Computed values

According to r²SCAN ΔSCF, an O atom (bonded to 1 Nb at 1.80 Å and 1 Ru at 2.05 Å with an angle of 98°; bonded to the added Nb; 2.1 Å into the amorphous SiO2 from the electrode's outer plane) at Nb on Si's site (2.5 Å into the amorphous SiO2 from the electrode's outer plane) in a stack of Ru(0001)/a-SiO₂/Ru(0001) MIM structure with 1.1 added oxygen atoms per nm² (remark: atoms' shifts narrowly missed their lab check; one small model of the interface; the shift's zero is unsure by a few tenths of an eV) has a ΔBE(O 1s) vs. the defect-free a-SiO₂ average at 3–5.5 Å from the metal of -2.25 eV. At the r²SCAN ΔSCF level, an O atom (neighbours Ga at 1.97 Å (which has 4 O), Zn at 2.00 Å (5 O), Ga at 2.04 Å (5 O), In at 2.16 Å (6 O); H at 2.25 Å; 2.25 Å from the defect) at interstitial H (charge -1; as H on metal; nearest metals Ga at 1.6 Å, Ga at 1.8 Å, Zn at 2.8 Å, Ga at 3.1 Å and In at 3.2 Å) in amorphous indium gallium zinc oxide with an atomic ratio of In:Ga:Zn = 1:4:1 (remark: not checked against measurements; a learned potential made the glass; usually not the lowest form at this charge; without the cell's charged background, about 0.2 eV higher per unit of positive charge) shows a ΔE_B(O 1s) with respect to the pristine-film O average of -0.35 eV. According to LAK ΔSCF on r²SCAN geometries, an O atom (of a hydroxyl; neighbours Ga at 1.86 Å (which has 4 O), Ga at 1.90 Å (4 O); H at 0.999 Å; 1.0 Å from the defect) at interstitial H (charge -1; as a hydroxyl; nearest metals Ga at 2.4 Å, Ga at 2.5 Å, Ga at 2.5 Å, In at 2.9 Å and Ga at 3.2 Å) in a-In-Ga-O (cation ratio In:Ga = 1:2) (remark: a learned potential made the glass; metals trap two of the electrons, and in HSE06 such forms are almost never as stable as charge +1; without the cell's charged background, about 0.2 eV higher per unit of positive charge) has a ΔE_B(O 1s) with respect to the pristine-film O average of 0.82 eV. At the r²SCAN ΔSCF level, an O atom (neighbours Ga at 1.93 Å (which has 4 O), In at 2.14 Å (4 O), Ga at 2.22 Å (5 O), In at 2.24 Å (5 O)) in a-In-Ga-O (cation ratio In:Ga = 3:1) (defect-free quenched configuration #7) (remark: not checked against measurements; a learned potential made the glass) shows a ΔE_B(O 1s) with respect to the pristine-film O average of 0.50 eV.